Computed values

compound	space group	method	result	experimental value
Zr2TiIn intermetallic	P4/mmm	GGA-PBE	density 6.82 g/cc; E_compound − E_competing phases 22 meV/atom; cohesive energy 5.19 eV atom⁻¹; density of states at the Fermi level 0.89 per eV per atom	-
thallium niobium sulfide (TlNbS2)	P-6m2	r2SCAN+rVV10	density 7.38 g/cc; E_compound − E_competing phases -7 meV/atom; cohesive energy 4.89 eV atom⁻¹; density of states at the Fermi level 0.39 per eV per atom	-
calcium thorium niobium oxide (CaThNb2O8)	C2	r²SCAN	density 6.22 g/cc; E_compound − E_competing phases 1 meV/atom; cohesive energy 7.03 eV atom⁻¹	CaThNb2O8 (monoclinic, C2/c): density = 6.18 g/cm³ (powder)
BaTaNbO6	P-3	GGA-PBEsol	density 6.09 g/cc	-
Ru2TiGe	Fm-3m	r²SCAN	density 9.73 g/cc; E_compound − E_competing phases -208 meV/atom; cohesive energy 6.05 eV atom⁻¹	-
magnesium fluoride (MgF6)	I4/mmm	r²SCAN	density 2.27 g/cc; E_compound − E_competing phases 200 meV/atom; cohesive energy 2.47 eV atom⁻¹	-
GeH4	I-43m	r2SCAN+rVV10	density 1.79 g/cc; cohesive energy 2.57 eV atom⁻¹	-
CaAg2 intermetallic	Fd-3m	r²SCAN	density 6.40 g/cc; E_compound − E_competing phases 34 meV/atom; cohesive energy 2.85 eV atom⁻¹; density of states at the Fermi level 0.53 per eV per atom	-
perovskite RbCaH3	-	r²SCAN	density 2.32 g/cc; E_compound − E_competing phases 9 meV/atom; cohesive energy 2.46 eV atom⁻¹	-
La2AcTl intermetallic	P4/mmm	r2SCAN+rVV10	density 8.76 g/cc; E_compound − E_competing phases 52 meV/atom; cohesive energy 3.94 eV atom⁻¹; density of states at the Fermi level 1.60 per eV per atom	-
LiMg2Si	Fm-3m	r²SCAN	density 1.96 g/cc; E_compound − E_competing phases 190 meV/atom; cohesive energy 2.44 eV atom⁻¹; density of states at the Fermi level 0.46 per eV per atom	-
yttrium iridium iodide (Y4IrI5)	C2/m	GGA-PBEsol	density 5.99 g/cc; density of states at the Fermi level 0.46 per eV per atom	-